Calculated properties

CoRh2Pt9 (P4/mmm) by DFT-r2SCAN -> fractional change in magnetic moment per fractional change in volume 5.68, hydrostatic bulk modulus 255 GPa
orthorhombic Ti₃Pd₂In₃ (Immm) by DFT-r2SCAN -> fractional change in magnetic moment per fractional change in volume 1.54, hydrostatic bulk modulus 115 GPa
orthorhombic HfTi (Cmcm) by DFT-r2SCAN -> fractional change in magnetic moment per fractional change in volume 9.25, hydrostatic bulk modulus 109 GPa
monoclinic Y₂Co₂Si₂C (C2/m) by DFT-r2SCAN -> fractional change in magnetic moment per fractional change in volume 4.20, hydrostatic bulk modulus 126 GPa
L10 Ni₂FeGa by DFT-r2SCAN -> fractional change in magnetic moment per fractional change in volume 1.03, hydrostatic bulk modulus 178 GPa
orthorhombic Nb₂VSn (Ama2) by DFT-r2SCAN -> fractional change in magnetic moment per fractional change in volume 3.39, hydrostatic bulk modulus 153 GPa
cubic Co₃Ge (Fm3̄m) by DFT-r2SCAN -> fractional change in magnetic moment per fractional change in volume 0.95, hydrostatic bulk modulus 198 GPa
cubic Co₃AuN (Pm3̄m) by DFT-r2SCAN -> fractional change in magnetic moment per fractional change in volume 0.49, hydrostatic bulk modulus 215 GPa
orthorhombic MnBAsO (Pmc2₁) by DFT-r2SCAN -> fractional change in magnetic moment per fractional change in volume 0.23, hydrostatic bulk modulus 53.7 GPa
tetragonal TiFePd₆ (P4/mmm) by DFT-r2SCAN -> fractional change in magnetic moment per fractional change in volume 0.01, hydrostatic bulk modulus 191 GPa
CeCo9Si4 (I4/mcm) by DFT-r2SCAN -> fractional change in magnetic moment per fractional change in volume 1.48, hydrostatic bulk modulus 191 GPa
cubic Mg₂Ni₆N (Fm3̄m) by DFT-r2SCAN -> fractional change in magnetic moment per fractional change in volume 1.28, hydrostatic bulk modulus 168 GPa
tetragonal CaCr₂P₂ (I4/mmm) by DFT-r2SCAN -> fractional change in magnetic moment per fractional change in volume 0.70, hydrostatic bulk modulus 64.3 GPa
tetragonal Mn₆Ge₂CN (P4̄m2) by DFT-r2SCAN -> fractional change in magnetic moment per fractional change in volume 0.80, hydrostatic bulk modulus 104 GPa
tetragonal TiNb₁₄V (P4/mmm) by DFT-r2SCAN -> fractional change in magnetic moment per fractional change in volume 2.53, hydrostatic bulk modulus 165 GPa
tetragonal Fe₄Rh₅In (P4/mmm) by DFT-r2SCAN -> fractional change in magnetic moment per fractional change in volume 0.33, hydrostatic bulk modulus 197 GPa
orthorhombic MnSn₂SbS₅ (Cmc2₁) by r²SCAN+rVV10 -> fractional change in magnetic moment per fractional change in volume -0.08, hydrostatic bulk modulus 18.7 GPa
SrNiS2 (P4/nmm) by DFT-r2SCAN -> fractional change in magnetic moment per fractional change in volume 4.18, hydrostatic bulk modulus 57.9 GPa
cubic HfNiIrGa (F4̄3m) by DFT-r2SCAN -> fractional change in magnetic moment per fractional change in volume 1.13, hydrostatic bulk modulus 201 GPa
tetragonal AgMg₂GeSe₄ (I4̄2m) by r²SCAN+rVV10 -> fractional change in magnetic moment per fractional change in volume 2.02, hydrostatic bulk modulus 49.7 GPa
rhombohedral Ti₄Co₃Pd (R3̄m) by DFT-r2SCAN -> fractional change in magnetic moment per fractional change in volume 2.27, hydrostatic bulk modulus 156 GPa
orthorhombic CoRu₅Al₆ (Immm) by DFT-r2SCAN -> fractional change in magnetic moment per fractional change in volume 10.7, hydrostatic bulk modulus 202 GPa
hexagonal Ti₆MnSe₂ (P6̄2m) by DFT-r2SCAN -> fractional change in magnetic moment per fractional change in volume 4.20, hydrostatic bulk modulus 126 GPa
orthorhombic Sc₆Co₅Cu (Immm) by DFT-r2SCAN -> fractional change in magnetic moment per fractional change in volume 1.86, hydrostatic bulk modulus 95.5 GPa